DFT results

Task: estimate the rev-vdW-DF2 result for monoclinic Ir9N2H6As9S9 [P21].
Answer: ΔE_f -0.51 eV/atom

Task: estimate the r²SCAN+rVV10 result for orthorhombic HfBaTe3 [Pnma].
Answer: ΔE_f -1.43 eV/atom

Task: estimate the r²SCAN result for orthorhombic SnPd5 [Cmmm].
Answer: ΔE_f -0.35 eV/atom

Q: What does HSE06 give for orthorhombic Ti16Ge7WO48 [P222]?
A: The ΔE_f is -2.64 eV/atom.

Task: estimate the r²SCANh result for triclinic Al23Y11Ge2N36 [P1].
Answer: ΔE_f -1.55 eV/atom

Q: What does r²SCAN give for NaSc(CO3)2 [R-3]?
A: The ΔE_f is -2.25 eV/atom.

Q: What does r²SCAN+U give for Ni2MoO6 [P42/mnm]?
A: The ΔE_f is -1.31 eV/atom.

Task: estimate the r²SCAN result for Ti3TaN4 [R-3m].
Answer: ΔE_f -1.72 eV/atom

Q: What does r²SCAN give for orthorhombic Ba4Hf4O13 [Immm]?
A: The ΔE_f is -3.42 eV/atom.

Q: What does HSE06 give for monoclinic Zn2Nd2SbAsO2 [P2/m]?
A: The ΔE_f is -1.80 eV/atom.

Q: What does r²SCAN+rVV10 give for cubic SnZnRu2 [Fm-3m]?
A: The ΔE_f is -0.08 eV/atom.

Q: What does r²SCAN give for orthorhombic AlCoSi [Pnma]?
A: The ΔE_f is -0.31 eV/atom.

Q: What does r²SCAN give for rhombohedral NbNa2SbO6 [R-3]?
A: The ΔE_f is -2.26 eV/atom.

Q: What does r²SCAN give for monoclinic Hf7Sc2N10 [C2/m]?
A: The ΔE_f is -1.96 eV/atom.

Q: What does r²SCAN+U+rVV10 give for monoclinic Cu13O7 [C2/c]?
A: The ΔE_f is -0.56 eV/atom.

Task: estimate the r²SCAN+rVV10 result for tetragonal vanadium monoarsenide [I41md].
Answer: ΔE_f -0.56 eV/atom

Q: What does HSE06 give for monoclinic Ba3Ge8Si4O27 [C2]?
A: The ΔE_f is -2.32 eV/atom.

Q: What does r²SCAN give for rhombohedral GaFe3C [R-3m]?
A: The ΔE_f is 0.03 eV/atom.

Q: What does r²SCAN give for B20 NiSi [P213]?
A: The ΔE_f is -0.37 eV/atom.
Experimentally, NiSi (Pnma) has a formation enthalpy of -85.3 kJ/mol, or -0.442 eV/atom (298 K).

Q: What does r²SCAN+D4 give for rhombohedral Bi3Li11Fr2Te2 [R3m]?
A: The ΔE_f is -0.75 eV/atom.

Q: What does HSE06 give for monoclinic TaZnLaSrO6 [P21]?
A: The ΔE_f is -2.93 eV/atom.

Task: estimate the r²SCAN+U result for monoclinic Bi2SrO4 [C2/m].
Answer: ΔE_f -1.90 eV/atom

Q: What does r²SCANh give for Cu18In9Ga8SbO36 [P-3m1]?
A: The ΔE_f is -1.35 eV/atom.

Q: What does r²SCAN give for CuTa3S6 [Cmc21]?
A: The ΔE_f is -1.08 eV/atom.

Q: What does r²SCAN give for Mo5CuZn3Al11 [C2]?
A: The ΔE_f is -0.33 eV/atom.

Q: What does r²SCAN+rVV10 give for trigonal Hf19C16As4 [P-3m1]?
A: The ΔE_f is -1.07 eV/atom.

Q: What does r²SCAN+rVV10 give for rhombohedral YB [R-3m]?
A: The ΔE_f is -0.43 eV/atom.

Task: estimate the r²SCAN+rVV10 result for monoclinic ScSbO4 [P2/c].
Answer: ΔE_f -2.62 eV/atom

Q: What does r²SCAN give for monoclinic HfInRbO4 [Pm]?
A: The ΔE_f is -2.60 eV/atom.

Q: What does r²SCAN give for orthorhombic potassium scandium tetrafluoride [Cmcm]?
A: The ΔE_f is -3.91 eV/atom.

Task: estimate the r²SCAN result for hexagonal Mo2Zr3N6 [P-6m2].
Answer: ΔE_f -1.09 eV/atom

Q: What does r²SCAN give for monoclinic Ga3PtCa2 [Cm]?
A: The ΔE_f is -0.79 eV/atom.